First-principles data

ωB97X-D3(BJ) predicts that gaseous MgF(OH)⁻ (doublet, anion of: fluoro(hydroxo)magnesium) has an ω_harm (mode 1 of 6, numbered by increasing wavenumber) of 166 1/cm, an ω_harm (mode 2 of 6, numbered by increasing wavenumber) of 257 1/cm, an ω_harm (mode 3 of 6, numbered by increasing wavenumber) of 486 1/cm, an ω_harm (mode 4 of 6, numbered by increasing wavenumber) of 518 1/cm, an ω_harm (mode 5 of 6, numbered by increasing wavenumber) of 673 1/cm and an ω_harm (mode 6 of 6, numbered by increasing wavenumber) of 3928 1/cm.
DFT (r2SCAN) gives Ba_Hf–H_i in m-hafnium dioxide (charge -1, C1 symmetry, local vibrational mode: the highest of 2, mainly a stretch of O-H) a harmonic frequency of 3547 1/cm, a harmonic vibrational frequency of the deuterated defect (H → D) of 2580 1/cm and a harmonic vibrational frequency with ¹⁸O substituted for ¹⁶O at an O site 0.97 Å from the defect H atom of 3536 1/cm.
r2SCAN+rVV10 predicts that the band of the Si-H stretch of SiH bonded to Si (one mode per cell) at the reacting site after the step Si2H5* → SiH* + SiH4(g) (at two bonded surface atoms (Si-Si2H5 and Si-H)) on H/Si(110) (H-capped everywhere but the reacting site) (supercell cross-section 1.3 nm²) (remark: the product may have lower forms) has a harmonic vibrational frequency of 2094 1/cm, an anharmonic frequency (Morse estimate) of 2017 1/cm and a harmonic frequency with H replaced by D of 1505 1/cm.
RPBE predicts that O_i–O_i in diamond-cubic germanium (at the measured lattice, charge 0, Cs symmetry, local vibrational mode: the highest of 4, shared by the defect's O and O) has a harmonic vibrational frequency (64-site supercell, single k-point) of 726 1/cm.
r2SCAN+rVV10 gives the band of the Al-F stretch of F bonded to Al (the lower in wavenumber of 2 such; 9 modes per cell) on fluorinated α-Al2O3(1-102), with 8.2 terminal F and 8.2 bridging F per nm² (supercell cross-section 1.2 nm²) (remark: such values missed their lab check in r2SCAN+rVV10) a harmonic vibrational frequency (intensity-weighted average) of 886 1/cm.
rev-vdW-DF2 gives the band of the torsion of OH bonded to Ta (mixed with the Ta-O stretch of OH bonded to Ta; one mode per cell) on amorphous Ta2O5 with 4.7 OH per nm² (1.3 nm² cell) (remark: such values missed their lab check in r2SCAN+rVV10; one small patch, and a learned potential made the glass) a harmonic vibrational frequency of 671 1/cm.
DFT (PBEsol) gives the band of the C-C stretch of CH2 bonded to C and Si (mixed with the rock of CH3 bonded to C; C-C stretch of CH3 bonded to C; the lower in wavenumber of 2 such; one mode per cell) at the reacting site after the step O-H* + Si(nPr)(OMe)3 → O-Si(nPr)(OMe)2* + MeOH on OH-terminated α-cristobalite SiO2(101) with 4.9 single Si-OH groups per nm² (supercell cross-section 1.6 nm²) (remark: such values missed their lab check in r2SCAN+rVV10; the product may have lower forms) a harmonic vibrational frequency of 881 1/cm.
rev-vdW-DF2 predicts that the band of the antisymmetric N-H stretch of NH2 bonded to Si (one mode per cell) at the reacting site before the step N-HfCl3* + NH3 → N-HfCl2(NH2)* + HCl (earlier: HfCl4 binds at N-H and loses Cl as HCl) on NH2/NH-terminated β-Si3N4(0001) (6.0 NH2 nm⁻², 6.0 NH nm⁻²) (supercell cross-section 1.5 nm²) (remark: such values missed their lab check in r2SCAN+rVV10) has a harmonic vibrational frequency of 3526 1/cm.